Simulation summary

AlN in the flat-layer P6_3/mmc-type hexagonal structure (planarity imposed), with Mg on 16.7% and Ta on 8.33% of cation sites, clamped to the wurtzite phase's (0001) plane at -3% biaxial strain, one quasi-random Al36Mg8Ta4N48 cell by HSE06 on r²SCAN+rVV10 geometries (remark: this method missed its lab check) => computed energy gap (counting any defect levels) 1.6 eV
monoclinic (P21/c) Hf0.5Zr0.5O2 with Gd on 12.5% of the cation sites, Ge on 6.25% of the cation sites and compensating vacancies on 3.12% of the O sites, stress-free, one quasi-random Hf13Zr13Gd4Ge2O62 cell by PBEsol (remark: not checked against measurements) => total energy difference with respect to the polar Pca2_1 polymorph -24.7 meV per formula unit
Al-substituting Cl at the [001] symmetric tilt Σ5 (310) grain boundary in CsCl-type IrAl, one solute atom per 0.85 nm² by RPBE (remark: not checked against measurements) => solute-induced change in the work of separation per solute atom in the Rice-Wang model, solute staying where cleavage leaves it (negative = embrittling) -3.13 eV
clean α-Al2O3(0001), C atom (in C2H6N; bonded to 3 H and N; one of 2 alike) of the adsorbed product of the step SiMe2(NMe2)2 → SiMe2(NMe2)* + NMe2*, coverage 0.73 per nm² by HSE06 ΔSCF on r²SCAN+rVV10 geometries (remark: its lab check passed, but had no case like this; the product may have lower forms) => EB(C 1s) (adsorbate-free surface E_vac = 0, calibrated to one experimental line) 289.62 eV
cyclo[C(CH2CH3)(SiH2)CHCHCHCH] adsorbate on the Ni-terminated δ-Ni2Si(100) facet (axes b < a < c) by rev-vdW-DF2 => d_min(Si–Ni), adsorbate Si to surface Ni 2.28 Å, shortest Si-Si bond length at the adsorbate/surface interface 2.81 Å, d_min(H–Ni), adsorbate H to surface Ni 1.65 Å, d_min(C–Ni), adsorbate C to surface Ni 2.08 Å, longest intra-adsorbate C-C bond length 1.57 Å, r(C–Si) within the adsorbate 1.94 Å
gas-phase electron-impact dissociative ionization In(CF3)2 + e⁻ → CF3⁺ + In(CF3) + 2e⁻ by PBE0-D3(BJ)//ωB97X-D3(BJ) (remark: not checked against measurements) => reaction threshold energy from thermochemistry at 0 K 9.92 eV
bare Ta(110), ordered monolayer of the thiol C12H26S (R-SH → RS* + ½ H2, R = dodecyl), 5.21 molecules per nm², 2 per cell by optB88-vdW on rev-vdW-DF2 geometries (remark: this kind of calculation missed its lab check; such changes were mostly too negative; noisy by about 0.05 eV) => work function difference (coated minus uncoated) -2.34 eV
gaseous SnH2(C2H4), name: (ethylene)dihydridotin by r²SCAN-D4//ωB97X-D3(BJ) (remark: not checked against measurements) => vertical IP 8.11 eV, ionization energy (adiabatic) 7.65 eV, adiabatic electron affinity (anion is a weakly bound complex of fragments) 0.79 eV, vertical electron detachment energy of the weakly bound anionic fragment complex 1.44 eV
Ge in Fd-3m, periodically ordered alloy containing 1 Ti_Ge per 16 Ge lattice sites, neutral Ge15Ti cell of symmetry F-43m, in tension along [111], other stresses relaxed by r2SCAN => [1-10] lateral strain at a longitudinal tensile strain of 15% -2.5 %, [1-10] lateral strain at a longitudinal tensile strain of 17.5% -3.0 %, [1-10] lateral strain at a longitudinal tensile strain of 18.6% -3.2 %, [1-10] lateral strain at a longitudinal tensile strain of 20% -3.4 %
amorphous oxide with a metal composition of In:Ga:Zn = 1:1:4, O atom (bonded to 1 Ga and 2 Zn at 1.79 to 1.96 Å), defect-free, quenched sample 3 by LAK on r²SCAN geometries (remark: such values missed their lab check; a learned potential made the glass) => ¹⁷O quadrupole coupling constant (C_Q) 3.94 MHz
gas-phase electron-impact dissociative ionization e + HfF2(OH)2 → HfF2(OH)⁺ + OH + 2e by CCSD(T)//ωB97X-D3(BJ) (remark: not checked against measurements) => reaction threshold energy from thermochemistry at 0 K 13.22 eV
amorphous oxide with a metal composition of In:Ga:Zn = 1:3:6, In atom (bonded to 5 O; 2.67 Å from the defect) at an O vacancy holding two H (charge +2; as one H on metal and a hydroxyl; the missing O was bonded to 1 Ga and 3 Zn; nearest metals Ga at 1.8 Å, Zn at 2.1 Å, Zn at 2.3 Å, Zn at 2.8 Å and Zn at 3.3 Å) by LAK on r²SCAN geometries (remark: such values missed their lab check, which had only other elements; a learned potential made the glass; the structure isn't a minimum in HSE06) => ¹¹⁵In quadrupolar coupling constant C_Q 180 MHz
Ca/V co-doped rocksalt AlN with 16.7% Ca and 8.33% V on the cation sites, stress-free, one quasi-random Al36Ca8V4N48 cell by r²SCAN+rVV10 (remark: not checked against measurements) => a 4.222 Å
β-Si3N4, (O_{i}–P_{Si}) defect complex, charge 0, spin 1/2, about Cs symmetry, nucleus: N with 2 Si at 1.72 Å, with the most spin by r²SCAN on HSE06 geometries => ¹⁴N nuclear quadrupole coupling constant 5.01 MHz, spin density integrated over the atom's Voronoi cell 0.759 electrons
the aqueous oxidation of the Si-H bond of Si(AsH2)(SiH3)(OH)-H (a cluster model of silicon with arsenic) by HO2⁻, 3 further explicit waters, etchant at 1 mol/L, multistep oxidation by LC-ωPBE-D3(BJ)/SMD//B3LYP-D4 (remark: this method missed its lab check) => Gibbs energy of activation at 25 °C taken as the largest increase from the reactants or any preceding minimum 100.2 kJ mol⁻¹, log10 of the reaction rate per bond in 1/s from the Eyring equation at 25 °C with 1 M etchant -4.8
amorphous In-Ga-Zn oxide (In:Ga:Zn = 3:1:2), O atom (bonded to 1 In, 1 Ga and 1 Zn; 3.65 Å from the defect) at interstitial H (charge -1; as a hydroxyl; nearest metals Zn at 2.3 Å, Ga at 2.4 Å, Zn at 2.7 Å, In at 2.8 Å and Ga at 2.8 Å) by r2SCAN (remark: not checked against measurements; a learned potential made the glass; it may ionize in a larger cell; metals trap two of the electrons, and in HSE06 such forms are almost never as stable as charge +1; includes a lasting rearrangement of the glass; without the cell's charged background, about 0.2 eV higher per unit of positive charge; with the core hole its sign may differ) => O 1s XPS binding energy shift (initial-state approximation) referenced to the mean of all O sites in the defect-free film -0.30 eV, initial-state ΔBE(O 1s) vs. the same atom without the defect 0.00 eV